Calculated properties

Calculations on Li2NbAsO6 in R3 with PBE yield a softest optical mode frequency at q = 0 (negative if unstable) of 151.9 cm⁻¹.

Calculations on tetragonal ZrOS in P4/nmm (+1.5% biaxial strain in the (001) plane) with PBE yield a softest optical mode frequency at q = 0 (negative if unstable) of 156.2 cm⁻¹.

Calculations on trigonal TiS2 in P-3m1 (on the lattice of TiSe2) with rev-vdW-DF2 yield a softest optical mode frequency at q = 0 (negative if unstable) of 67.80 cm⁻¹.

With r2SCAN, we obtain for cubic C in Fd-3m (-0.5% uniaxial strain along [110]) a softest optical mode frequency at q = 0 (negative if unstable) of 1323 cm⁻¹, an ε∞ (isotropic average) of 5.772 and a static refractive index n(0) averaged over directions of 2.402. Experiment gives unstrained C (diamond, Fd-3m) an electronic permittivity of 5.5 and a refractive index of 2.419 (298 K).

Calculations on trigonal RhNiCu in P3m1 with SevenNet-0 (machine-learned potential) yield a softest optical mode frequency at q = 0 (negative if unstable) of 92.47 cm⁻¹.

Calculations on cubic MnPtAs in F-43m with PET-OMat-S (machine-learned potential) yield a softest optical mode frequency at q = 0 (negative if unstable) of 155.8 cm⁻¹.

Calculations on Pd2Si in Fm-3m (+1.5% biaxial strain in the (001) plane) with PET-OMat-S (machine-learned potential) yield a softest optical mode frequency at q = 0 (negative if unstable) of 171.0 cm⁻¹.

Calculations on WC-type NbN in P-6m2 (at 12 GPa) with r2SCAN yield a softest optical mode frequency at q = 0 (negative if unstable) of 549.9 cm⁻¹.

With CHGNet 0.3.0 (machine-learned potential), we obtain for rhombohedral Li2BiNbO6 in R3 a softest optical mode frequency at q = 0 (negative if unstable) of 138.4 cm⁻¹.

Calculations on rhombohedral InAlSb2 in R3m with PET-OMat-S (machine-learned potential) yield a softest optical mode frequency at q = 0 (negative if unstable) of 35.91 cm⁻¹.

Calculations on orthorhombic HfZrO4 in Cmmm (+2% uniaxial strain along [001]) with PBE yield a softest optical mode frequency at q = 0 (negative if unstable) of 100.3 cm⁻¹, an ε∞ (isotropic average) of 4.905 and a static refractive index n(0) averaged over directions of 2.215.

With MACE-MPA-0 (machine-learned potential), we obtain for orthorhombic Ba2ScTaO6 in Pmm2 a softest optical mode frequency at q = 0 (negative if unstable) of -91.05 cm⁻¹.